Si(100)-(2×1), with one H on each dimer atom, surface Si atom (bonded to H and 2 Si, and to Al of the adsorbate; 0.2 Å above the adsorbate-free surface's top heavy atom) beside reacted AlHMe2 (inserted into a surface Si-Si bond), coverage 0.85 per nm² / HSE06 ΔSCF on r2SCAN+rVV10 geometries (remark: its lab check passed, but had no case like this; other products may be lower) / silicon 2p3/2 ionisation energy referred to the adsorbate-free surface's vacuum level after calibration against a single measured line 103.68 eV / E_B(Si 2p3/2) − E_B(substrate Si 2p3/2) -0.23 eV
amorphous SiO2 surface with OH at an areal density of 4.1 nm⁻², Si atom (in C5H13O2Si; bonded to 2 O and C, and to O of the surface) of the adsorbed product of the step O-H* + Si(nPr)(OMe)3 → O-Si(nPr)(OMe)2* + MeOH, at a coverage of 0.69/nm² / HSE06 ΔSCF on r2SCAN+rVV10 geometries (remark: its lab check passed, but had no case like this; one small patch, and a learned potential made the glass; the surface is metastable, as it has a lower form; the product may have lower forms) / silicon 2p3/2 ionisation energy referred to the adsorbate-free surface's vacuum level after calibration against a single measured line 108.14 eV / E_B(Si 2p3/2) − E_B(substrate Si 2p3/2) -0.77 eV